K$_3$Mn$_2$O$_8$ (No. 166) was studied in r²SCAN+U (remark: the magnetic order is undecided), where its magnetization M equals 0.08 μB/atom.